Computed values

aqueous-phase F⁻-induced B–O cleavage of the borosilicate glass model B(OH)2–OSi(OH)3, A-type (associative) path, +1 explicit H2O, 1 M etchant | ωB97M-V/SMD//B3LYP-D4 (remark: this method missed its lab check; with so few waters the separated reactants lie too high, so the etchant seems too reactive) | Gibbs energy of the reactant complex relative to the separated reactants (25 °C) -30.8 kJ/mol | Gibbs energy of the first transition state relative to the separated reactants (B-F forms, 25 °C) 1.5 kJ/mol | Gibbs energy of the intermediate relative to the separated reactants (adduct, 25 °C) -35.8 kJ/mol | Gibbs energy of the second transition state relative to the separated reactants (B-O breaks, 25 °C) 41.0 kJ/mol | Gibbs energy of the product complex relative to the separated reactants (25 °C) -30.7 kJ/mol
fluorinated ZnO(10-10) surface of wurtzite, 11.9 F per nm², surface Zn atom (bonded to 2 O and 2 F, and to O of the adsorbate; 2.6 Å below the adsorbate-free surface's top heavy atom) beside reacted hexafluoroacetylacetone (enol) (split into C5HF6O2 (on Zn) and H (on O)), at a coverage of 0.75/nm² | r2SCAN ΔSCF on r2SCAN+rVV10 geometries (remark: its lab check passed, but had no case like this; the surface is metastable, as it has a lower form; its calibration, in a metal, may not carry over; other products may be lower) | core-level Zn 2p3/2 binding energy (from the vacuum level of the adsorbate-free surface, calibrated to one measured line) 1028.66 eV